Calculated properties

| Compound | Method | Smallest cross-interface atomic separation [Å] | Potential step due to the interface dipole [eV] |
|---|---|---|---|
| Im$\bar{3}$m Nb(100)/Fm$\bar{3}$m BaSe(100) interface | r2SCAN+rVV10 | 2.80 | 1.29 |
| Pm$\bar{3}$n Nb$_{3}$Ge(110)/P$\bar{3}$m1 Ba$_{3}$MgNb$_{2}$O$_{9}$(11$\bar{2}$0) interface | r2SCAN+rVV10 | 2.07 | 0.731 |
| P$\bar{6}$m2 NbN(10$\bar{1}$0)/Pm$\bar{3}$m BaZrO$_{3}$(100) interface | r2SCAN+rVV10 | 2.16 | 1.69 |
| P6/mmm YGa$_{2}$(0001)/P6$_{3}$/mmc BN(0001) interface | r2SCAN+rVV10 | 2.76 | 1.27 |
| Fd$\bar{3}$m LaMg$_{2}$(110)/Pm$\bar{3}$m RbHgF$_{3}$(110) interface | r2SCAN+rVV10 | 1.83 | -1.48 |
| P6$_{3}$/mmc Pr(0001)/R$\bar{3}$m Ba$_{3}$V$_{2}$O$_{8}$(0001) interface | r2SCAN+rVV10 | 2.47 | 2.74 |
| I4/mcm Fe$_{2}$B(001)/R$\bar{3}$m Sb$_{2}$Te$_{3}$(0001) interface | r2SCAN+rVV10 | 2.57 | 0.259 |
| Pm$\bar{3}$m LaMg(110)/R$\bar{3}$m CuInO$_{2}$(11$\bar{2}$0) interface | r2SCAN+rVV10 | 2.17 | -0.165 |
| P6$_{3}$/mmc Ho(10$\bar{1}$0)/Ia$\bar{3}$ Dy$_{2}$O$_{3}$(110) interface | r2SCAN+rVV10 | 2.14 | 2.16 |
| Fm-3m Al(100) on Cmce Ba5Sb4(100) | r2SCAN+rVV10 | 2.92 | 0.440 |
| Fm$\bar{3}$m CoO(100)/Fd$\bar{3}$m CoCr$_{2}$O$_{4}$(100) interface | r2SCAN+rVV10 | 1.92 | -1.55 |
| I4/mmm TaNi$_{2}$(112)/C2/m Al$_{2}$O$_{3}$(100) interface | r2SCAN+rVV10 | 2.19 | 0.624 |
| P63/mmc C(0001) on R-3 MgPdF6(21-3-2), fit 2 | r2SCAN+rVV10 | 2.66 | -3.45 |
| P4/mmm FePt(100)/F$\bar{4}$3m GaP(110) interface | r2SCAN+rVV10 | 2.26 | -0.150 |
| Fm$\bar{3}$m VN(100)/I4/mmm Ca$_{4}$Bi$_{2}$O(001) interface | r2SCAN+rVV10 | 2.39 | 0.0765 |
| P6$_{3}$/mmc Ta$_{2}$GaC(0001)/P6$_{3}$/mmc CaIn$_{2}$P$_{2}$(0001) interface | r2SCAN+rVV10 | 2.84 | 0.560 |